Simulation summary

single Ru adatom on Co-substituted Cu(100) (Co in 1/4 of the top layer); PBEsol (remark: the added element's arrangement is assumed); nearest-neighbor Cu distance at the saddle point of the minimum-barrier hop 2.26 Å; elevation above the unadsorbed surface's outermost atom at the activated state of the easiest hop 1.53 Å; QTAIM (Bader) charge at the saddle point of the lowest-barrier hop -0.07 e; absolute Hirshfeld spin moment of the adatom at the saddle point of the easiest hop 1.99 μB